First-principles data

Task: estimate the DFT (r2SCAN) result for Li4MgCrN4 (space group I-42m) (no spin).
Answer: mean atomic volume 10 A^3/atom

Q: What does r2SCAN+U give for U5Ce2O13 (space group No. 1)?
A: The net magnetization is 0.6 μB/atom.

Q: What does DFT (r2SCAN) give for AlAuLa (space group No. 62)?
A: The mean atomic volume is 23 A^3/atom.

Q: What does DFT (LDA) give for DyLi3S3 (space group No. 6) (compare: mixture) (remark: 4f levels left out)?
A: The LDA equilibrium volume is 18.12 A^3/atom and the LDA formation energy is -1.673 eV per atom.

Q: What does DFT (r2SCAN) give for Ir4Cu3BiO12 (space group No. 204)?
A: The mean atomic volume is 11 A^3/atom.

Q: What does r2SCAN+rVV10 give for scheelite-type strontium molybdate?
A: The net magnetization is 0.0 μB/atom.

Task: estimate the DFT (r2SCAN) result for L12 PbPt3 (space group No. 221).
Answer: net magnetization 0.0 μB/atom

Task: estimate the r2SCAN+rVV10 result for Bi2MnTe3I2 (space group R-3m).
Answer: net magnetization 0.6 μB/atom

Task: estimate the DFT (r2SCAN) result for ReCu3Ba4O12 (space group No. 166) (remark: the magnetic order is undecided).
Answer: net magnetization 0.1 μB/atom

Q: What does PBE+U give for Fe3ZnO4 (space group No. 15)?
A: The maximum local moment m_max is 3.36 μ_B, the magnetisation μ0M is 0.00 T and the energy of the lowest non-ferromagnetic order relative to the ferromagnetic state is -67 meV per magnetic atom.

Task: estimate the DFT (r2SCAN) result for ZnNi3O4 (space group Pm-3m).
Answer: G 95 GPa and E-modulus 248 GPa

Task: estimate the r2SCAN+rVV10 result for RuRb4H6 (space group No. 229).
Answer: density ρ 2.86 g/cm³, formation energy ΔEcp relative to the most competing phases 96 meV/atom, atomization energy per atom 2.38 eV per atom and Fermi-level density of states 0.19 per eV per atom